| Crystal | Symmetry | Functional | Result |
|---|---|---|---|
| Sr2CuSn3 | Fmmm | r2SCAN meta-GGA | bulk modulus K 45 GPa |
| Au3Sn4As | Cmmm | r2SCAN meta-GGA | mean atoms-in-molecules (AIM) charge on Au -0.77 e; mean atoms-in-molecules (AIM) charge on Sn 0.76 e; mean atoms-in-molecules (AIM) charge on As -0.71 e |
| TiNi2Pt8 | C2/m | r2SCAN meta-GGA | mean Ti Bader volume 8.5 Å3; mean Ni Bader volume 10.2 Å3; mean Pt Bader volume 16.3 Å3 |
| Tl4PbU3O12 | Im-3m | r2SCAN meta-GGA | Pb 6p orbital occupancy per atom 0.9; band center ε_6p − E_VBM of occupied Pb states -3.80 eV; U 6d orbital occupancy per atom 1.8; band center ε_6d − E_VBM of occupied U states -3.78 eV; U 5f orbital occupancy per atom 2.5; band center ε_5f − E_VBM of occupied U states -2.16 eV |
| GaNbS2 | P-6m2 | r2SCAN meta-GGA | mean atoms-in-molecules (AIM) charge on Ga 0.56 e; mean atoms-in-molecules (AIM) charge on Nb 1.52 e; mean atoms-in-molecules (AIM) charge on S -1.04 e |
| YAu8Ga2 | C2/m | r2SCAN meta-GGA | width of the photon-energy range with hyperbolic dispersion 0.00 eV; average imaginary part of the interband relative permittivity (800–2500 nm) 48 |
| K6HgS4 | P6_3mc | r²SCAN+rVV10 | mean atoms-in-molecules (AIM) charge on K 0.79 e; mean atoms-in-molecules (AIM) charge on Hg 0.40 e; mean atoms-in-molecules (AIM) charge on S -1.28 e |
| afwillite (Ca3Si2O6(OH)2·2H2O) | - | r2SCAN meta-GGA | mh* (∥ b) 2.1 mₑ; valence-band hole effective mass at an angle of 14° to the reciprocal axis c* 6.2 mₑ; hole effective mass at 14° from the a axis 42 mₑ |
| Sc2Si3 | Fdd2 | r2SCAN meta-GGA | mean atoms-in-molecules (AIM) charge on Sc 1.44 e; mean atoms-in-molecules (AIM) charge on Si -0.96 e |
| Ti3Ni4Zn2 | P-3m1 | r2SCAN meta-GGA | resistivity × MFP, worst axis 20.1 ×10⁻¹⁶ Ω m² |
| Cs3PuNb2O8 | P-3m1 | r²SCAN+U | mean atoms-in-molecules (AIM) charge on Cs 0.86 e; mean atoms-in-molecules (AIM) charge on Pu 2.21 e; mean atoms-in-molecules (AIM) charge on Nb 2.63 e; mean atoms-in-molecules (AIM) charge on O -1.26 e |
| ScCo6As4 | P-6m2 | r2SCAN meta-GGA | stiffness coefficient c11 285 GPa; stiffness coefficient c12 104 GPa; stiffness coefficient c13 106 GPa; stiffness coefficient c33 259 GPa; stiffness coefficient c44 79.0 GPa |